[harmonic transition-state theory on RPBE//rev-vdW-DF2] reaction Ti(C6H6)* → Ti(cyclo[CCHCHCHCHCH])* + H* on Al-terminated γ-TiAl(110) (remark: may include the slab's own magnetism): decadic logarithm of the forward rate coefficient in s⁻¹ at 200 °C = -6.6, decadic logarithm of the forward rate coefficient in s⁻¹ at 300 °C = -3.2, decadic logarithm of the forward rate coefficient in s⁻¹ at 400 °C = -0.9
[LAK ΔSCF on r²SCAN geometries] amorphous HfO2 between Ru(0001) electrodes, O atom (bonded to 2 Hf at 2.04 to 2.25 Å and 2 Ru at 2.17 to 2.21 Å; 1.7 Å into the amorphous HfO2 from the electrode's outer plane) in a stack (remark: atoms' shifts narrowly missed their lab check; one small model of the interface; the stack has a lower, rebuilt form; the shift's zero is unsure by a few tenths of an eV): O 1s BE shift (reference: mean peak position in amorphous HfO₂, 3–5.5 Å from the metal) = -0.17 eV
[r2SCAN] a Ga dangling bond (backed by three N) with added O near the interface of SiO2 on the polar faces of GaN, 0.6 Å into the GaN from interface 1, the Ga face, (0001), of GaN against SiO2 (remark: one site in one model; shallow levels aren't counted; a lower structure may be missing; the passivant also bonds to other atoms; a nearby site is lower; a lower state of another sort isn't counted): thermodynamically stable charge state for EF at the GaN valence band maximum = 1 e, q (EF at GaN CBM) = -1 e
[r2SCAN] wurtzite gallium nitride (P6₃mc, hexagonal), nearest-neighbor Ca_{Ga}–Hᵢ pair, charge 0, Cs symmetry, local vibrational mode: the 4th highest of 4, mostly of atoms other than the defect's H, in a phonon gap (remark: its lab check passed, but had no case like this): mode frequency (harmonic) = 510 1/cm, harmonic vibrational frequency of the deuterated defect (H → D) = 499 1/cm, ν̃_harm (¹⁴N → ¹⁵N at an N 1.02 Å from the defect H) = 499 1/cm
[r2SCAN] an N vacancy near the interface of SiO2 on Si3N4, 6.2 Å into the amorphous Si3N4 from interface 2, at a site bonded to 3 Si, Fermi level at the VBM of amorphous Si3N4, against N2 molecules (remark: one site in one model; not converged with the cell's size; not checked against measurements): formation energy (q = -4) = 14.97 eV
[r²SCAN+rVV10//rev-vdW-DF2] SiF₂CH₃* → SiFCH₃* + F* on W(110) (remark: the same calculation in rev-vdW-DF2 missed its lab check): ETS − EIS, with the adsorbed reactant as initial state = 0.59 eV
[r²SCAN-D4//ωB97X-D3(BJ)] gas-phase dissociative electron attachment e⁻ + ReO3(OMe) → ReO3⁻ + OCH3 (remark: not checked against measurements): minimum energy thermochemically required for the reaction at 0 K = 1.00 eV
[rev-vdW-DF2 on r²SCAN+rVV10 geometries] silicon-rich amorphous SiN:H network in which H makes up 13% of the atoms (Si₅₂N₅₆H₁₆ cell), reaction Si-H + HF → Si-F + H2 of one molecule with one Si-H bond, at one 1.48 Å bond picked as typical, with the attacked Si bonded to 1 H, 2 N and 1 Si, and the leaving H to 1 Si (remark: barely checked against measurements; the glass is a bond-switching model; probably about 0.2 eV too low, to judge by coupled cluster on molecules): saddle-point energy (isolated molecule + pristine glass taken as zero) = 1.30 eV, activation energy relative to the molecule's lowest-energy state next to the bond = 2.04 eV
[r2SCAN] amorphous In-Ga-Zn-O (In:Ga:Zn = 10:1:1), O atom (bonded to 3 In and 1 Zn; 1.89 Å from the defect) at interstitial H (charge -1; as a hydroxyl; nearest metals Zn at 2.3 Å, Ga at 2.4 Å, In at 2.6 Å, In at 2.6 Å and In at 2.9 Å) (remark: such values missed their lab check; a learned potential made the glass; it may ionize in a larger cell; metals trap two of the electrons, and in HSE06 such forms are almost never as stable as charge +1; includes a lasting rearrangement of the glass): ¹⁷O quadrupolar coupling constant C_Q = 1.57 MHz, quadrupolar asymmetry parameter ηQ = 0.23
[RPBE] tetragonal copper dialuminide (I4/mcm, tetragonal), point defect Re_{Al} (remark: not checked against measurements): ΔEf relative to the most stable Re site (Cu-rich limit set by E_f = 0 for a native defect) = 0.18 eV, ΔEf relative to the most stable Re site (Al-rich limit set by E_f = 0 for a native defect) = 1.31 eV, relative formation energy of Re (most stable site = 0) at chemical potentials midway between the two limits = 0.75 eV
[scalar-relativistic MP2] boron–tellurium neutral-atom pair in isolation, lowest potential curve found, separated-atom asymptote set to zero (remark: not checked against measurements): interatomic potential at 1 Å = 52.26 eV, interatomic potential at 1.1 Å = 33.39 eV, interatomic potential at 1.2 Å = 20.29 eV, interatomic potential at 1.3 Å = 11.20 eV, interatomic potential at 1.4 Å = 5.030 eV, interatomic potential at 1.5 Å = 0.989 eV
[HSE06 on r²SCAN geometries] low-density amorphous structure of InGaZnO₄ at 4.75 grams per cubic centimetre, Zn atom (bonded to 4 O; 1.94 Å from the defect) at an O vacancy (charge +2; the missing O was bonded to 2 In and 2 Zn; nearest metals Zn at 1.9 Å, Zn at 2.3 Å, In at 2.3 Å, In at 3.0 Å and Zn at 3.3 Å) (remark: such values missed their lab check; a learned potential made the glass; the structure isn't a minimum in HSE06; includes a lasting rearrangement of the glass): ⁶⁷Zn quadrupole coupling constant (C_Q) = 23.0 MHz
[r²SCAN-D4/SMD//B3LYP-D4 with no outer waters] aqueous conversion of [In(C2H3N3)(OH)(H2O)4]²⁺ (octahedral, singlet, ligand bound by 1 ring N, protonated at ring N) to [In(C2H3N3)(OH)(H2O)5]²⁺ (pentagonal bipyramidal, singlet, ligand bound by 1 ring N, protonated at ring N), balanced by liquid water; ligand, in any protonation state: 1,2,3-triazole (remark: not checked against measurements): ΔG° at 25 °C = 15.4 kJ/mol
[r²SCAN+rVV10] a free-standing (001) film of 6 cation layers cut from polar orthorhombic (Pca21) ZrO2, polar axis c, at +1.5% biaxial strain, with 1 × (OH⁻ added on the positive face and H⁺ added on the negative face) per 27 Å² cell (remark: not checked against measurements): cation-plane spacing d(1–2), numbered inwards from the face at the positive end of the polarisation = 2.404 Å, cation-plane spacing d(2–3), numbered inwards from the face at the positive end of the polarisation = 2.495 Å, cation-plane spacing d(3–4), numbered inwards from the face at the positive end of the polarisation = 2.499 Å, cation-plane spacing d(4–5), numbered inwards from the face at the positive end of the polarisation = 2.537 Å, cation-plane spacing d(5–6), numbered inwards from the face at the positive end of the polarisation = 2.478 Å
[r2SCAN] hexagonal ruthenium (P6₃/mmc, hexagonal), Al_Ru-H_i pair, separated by 4.28 Å, 1 host atom adjacent to both, 6 Ru around H, 96-site supercell: change in relaxation volume upon pair formation = -0.1 Å3, max. displacement of a matrix atom = 0.04 Å, net Bader charge of aluminum = 2.01 e, d_min(Al-Ru) = 2.66 Å, displacement of Al from the ideal lattice site = 0.01 Å, net Bader charge of hydrogen = -0.20 e
[transition-state theory on rev-vdW-DF2//r²SCAN+rVV10] amorphous TiO₂ film surface with an areal OH density of 4.1/nm², HfCl4 adsorbed on a full inhibitor layer of bis(dimethylamino)dimethylsilane (bound by SiMe2(NMe2)2 + H* → SiC4H12N* + C2H7N; 2.0 per nm²), less one molecule per cell,, 1.46 nm² periodic slab model (remark: not checked against measurements; one patch of a glass that a learned potential made; with estimated vibrations): Arrhenius desorption activation energy of the intact molecule at 250 °C = 1.52 eV, 150 °C rate constant for desorption as the intact molecule, as log10(k/s⁻¹) = -0.3, 250 °C rate constant for desorption as the intact molecule, as log10(k/s⁻¹) = 3.2, 350 °C rate constant for desorption as the intact molecule, as log10(k/s⁻¹) = 5.5
[ωB97M-V without VV10//ωB97X-D3(BJ)] gaseous CH3CF2, name: 1,1-difluoroethyl radical (remark: not checked against measurements): mean static electronic polarizability volume α′ = 4.38 Å3
[r²SCAN+rVV10] amorphous Ta2O5, reaction Ta-O + H2 → Ta-H + H-O of one molecule with one Ta-O bond, at one 2.02 Å bond picked as typical, with the attacked Ta bonded to 6 O, and the leaving O to 2 Ta at an angle of 167° to the bond, in the product (remark: a learned potential made the glass; other bonds change too; reducing the cations instead may be far more favourable; the attacked bond doesn't fully break): internuclear distance r between the attacked tantalum and the leaving oxygen = 2.15 Å, distance between the attacked Ta and the attacking H of the molecule = 2.01 Å, H–H separation between the attacking and transferring atoms of the molecule = 3.07 Å, O···H distance (leaving atom to transferred atom) = 0.97 Å
[r2SCAN] amorphous In-Ga-Zn-O (In:Ga:Zn = 3:1:1), In atom (bonded to 6 O at 2.10 to 2.51 Å), quenched sample no. 4, free of defects (remark: such values missed their lab check, which had only other elements; a learned potential made the glass): C_Q (e²qQ/h) of ¹¹⁵In = 184 MHz, quadrupolar asymmetry parameter ηQ = 0.50
[RPBE + Boltzmann transport] CaCu2Si2 (I4/mmm) (remark: the same calculation in r2SCAN missed its lab check): ρa(673 K), phonon-limited = 26.0 μΩ-cm, c-axis phonon-limited resistivity at 673 K = 17.6 μΩ-cm, directionally averaged electron-phonon resistivity at 673 K = 22.5 μΩ-cm
[PBEsol on rescaled r²SCAN geometries] cubic ruthenium aluminide (Pm3̄m, cubic), unsupported (111) film with a thickness of 1.12 nm, made, 13 atomic planes, Al termination on each side, ordered H adsorption on the top surface at 6.5 atoms nm⁻², [12̄1] transport at 300 K (remark: not checked against measurements): Sharvin conductance per unit width = 11.4 G₀/nm, conductance per unit cross-section in the ballistic limit = 0.794 ×10¹⁵ S/m², bulk-normalized ballistic conductance per area = 0.578, relative conductivity σ/σ_bulk (constant-τ approximation, same τ for both) = 0.307, G_bal/G_bal,clean along the same crystal direction = 1.07
[r2SCAN] Cl_Co at the coincidence interface of B20 CoSi(001) with O-terminated α-quartz SiO₂(0001), 1.54 nm² of interface per solute atom, surface cell ratio 8:7, relative rotation 0°, residual SiO₂ strain 2.9% / 1.8% (remark: not checked against measurements; an idealized interface, with no sites tried inside the SiO2; the partner has distorted; the host has moments that may be an artifact; the interface was relaxed in a higher electronic state; the fracture surfaces are metastable; the conductor would break within itself first; the bare oxygen-rich face may have a lower form): free surface segregation energy, bulk CoSi substitutional site → CoSi fracture surface (negative when surface-bound) = -8.45 eV
[r²SCAN ΔSCF on r²SCAN+rVV10 geometries] hydroxylated (1̄11) face of monoclinic-phase HfO₂ bearing 2.3 terminal and 2.3 bridging OH groups per square nanometer, O atom (in C9H24HfN3O3; bonded to O and C, and to Hf of the surface) of the adsorbed product of the step O-Hf(NEtMe)3* + O3 → O-Hf(NEtMe)2(NMeCHMe-OOOH)* (earlier: Hf(NEtMe)4 binds at O-H and loses NEtMe as HNEtMe), surface coverage 0.76 nm⁻² (remark: not checked against measurements; the product may have lower forms): initial-state (IS) contribution to the O 1s core-electron binding energy (CEBE) shift from O bound to another O atom in gaseous O₃ = -0.61 eV
[ωB97X-D3(BJ)] gas-phase protolysis Pt(acac)2 + HCOOH → Pt(HCOO)(acac) + Hacac, Hacac: acetylacetone (enol), acac: acetylacetonate: entropy of activation at 298 K and 1 bar (singlet pathway, from separated reactants) = -159.7 J/(mol K), zero-point vibrational energy contribution to the enthalpy of activation from separated reactants along the singlet path = 0.3 kJ/mol
[optB88-vdW//r²SCAN+rVV10] SiOCH model surface of methylated a-SiO₂ (2.8 Si-CH₃/nm², 1.4 OH/nm²), reaction O-H* + Ru(EtCp)(NC4H4) → O-Ru(EtCp)* + pyrrole (Ru(EtCp)(NC4H4) = (ethylcyclopentadienyl)(pyrrolyl)ruthenium) at a full inhibitor layer of (dimethylamino)trimethylsilane (bound by SiMe3(NMe2) + H* → SiC3H9* + C2H7N; 0.7 per nm²), 1.45 nm² periodic slab model (remark: not checked against measurements; from a constrained structure, not a true saddle; one patch of a glass that a learned potential made; the slab may have a lower form; the true top may be higher): apparent activation energy relative to the separated reactants = 0.08 eV, Ea from the adsorbed state = 1.00 eV, change in transition-state energy on inhibition, inhibited minus uninhibited, most favourable site on each surface = 0.26 eV
[r²SCAN+rVV10//rev-vdW-DF2] an adlayer of atomic H on Si-terminated TiSi(210) (axes b < c < a), 0.97 nm² cell (remark: not checked against measurements): E_form per adsorbate (mean, 1.0 nm⁻², H₂(g) reference) = -0.28 eV, E_form per adsorbate (mean, 4.1 nm⁻², H₂(g) reference) = -0.25 eV, E_form per adsorbate (mean, 6.2 nm⁻², H₂(g) reference) = -0.18 eV, E_form per adsorbate (mean, 8.2 nm⁻², H₂(g) reference) = -0.17 eV, E_form per adsorbate (mean, 10.3 nm⁻², H₂(g) reference) = -0.17 eV, E_form per adsorbate (mean, 12.3 nm⁻², H₂(g) reference) = -0.17 eV
[HSE06-D3(BJ)//r²SCAN+rVV10] bare wurtzite ZnO(10-10), ligand transfer O* + Htfac → O-H* + tfac* (tfac = trifluoroacetylacetonate), which hands tfac to a top Zn atom (originally bonded to 3 O), 1.34 nm² cell (remark: not checked against measurements; a higher saddle may lie on the way; a lower path may exist; the saddle covers only a later part of the step; the saddle covers only part of the step; the saddle may be that of another motion): reverse activation barrier, Ea,rev = 0.32 eV
[HSE06] 2H-aluminum nitride, nearest-neighbor Be_{Al}–V_{Al} pair, total magnetic moment 0 μB for q = -2 and 1 μB for q = -3 (remark: the spin is unsure; may be a broken-symmetry spin state; the pair isn't bound at some charges; from an extrapolated curve; such barriers missed their lab check, and real ones can be far lower): classical hole trapping barrier from configuration-coordinate potential energy curves, defect charge -3 before capture = 2.41 eV
[rev-vdW-DF2//r²SCAN+rVV10] clean (110) facet of Mo, reaction Mo(NMe2)4 → C8H23MoN4* + H* (by C-H scission; Mo(NMe2)4 = tetrakis(dimethylamido)molybdenum), 1.12 nm² periodic slab model (remark: r2SCAN+rVV10 missed its lab check on barriers; other bonds change too; the adsorbed molecule has a nearly broken bond): Ea from the adsorbed state = 0.35 eV
[r2SCAN] amorphous In-Ga-Zn-O (In:Ga:Zn = 1:4:1), Ga atom (bonded to 4 O at 1.80 to 1.90 Å), quenched sample no. 1, free of defects (remark: such values missed their lab check; a learned potential made the glass): quadrupole interaction constant C_Q of the ⁷¹Ga nucleus = 22.6 MHz, quadrupolar asymmetry parameter ηQ = 0.17
[rev-vdW-DF2//r²SCAN+rVV10] bare TiN(100), H2 adsorbed on a full inhibitor layer of ethanol (bound by EtOH → C2H5O* + ½ H2; 6.7 per nm²), 1.78 nm² cell (remark: r2SCAN+rVV10 missed its lab check on layers' densities and losses): molecular adsorption energy, E(surface + molecule) − E(surface) − E(molecule) = 0.04 eV
[PBEsol (partly with r²SCAN force constants) + T-matrix and Boltzmann transport] 3C-SiC (F-43m), Ni on Si's site, charge -1, 3 unpaired electrons, no free-carrier scattering (remark: the same calculation in r2SCAN missed its lab check on dopants that give free carriers; the defect's scattering is probably a little low; leaves out scattering by the defect's spin or reorientation; may not be converged in the phonon mesh; from a small supercell, whose images affect the defect strongly): defect concentration for a 10% reduction in lattice thermal conductivity at 300 K = 3.9e+18 per cm³, defect concentration for a 50% reduction in lattice thermal conductivity at 300 K = 8.8e+19 per cm³